Simulation summary

ZrO2 with a Ru3Cr metal gate
functional: r²SCAN
remark: a learned potential made the glass; this method failed a lab check: effective work function on HfO₂
EWF: 4.330 eV

Al2O3 with a largely disordered CaNi metal gate, with 7 interfacial O atoms per nm²
functional: r²SCAN
remark: a learned potential made the glass; this method failed its lab check
EWF: 2.886 eV

SiO2 with a Ru3Pt metal gate
functional: r²SCAN
remark: a learned potential made the glass
EWF: 4.623 eV
separated-electrode WF: 4.850 eV
work of separation with slabs frozen at the interface geometry: 0.704 J m⁻²

Al2O3 with an Ir3Nb metal gate
functional: r²SCAN
remark: a learned potential made the glass; this method failed a lab check: effective work function on HfO₂
EWF: 4.437 eV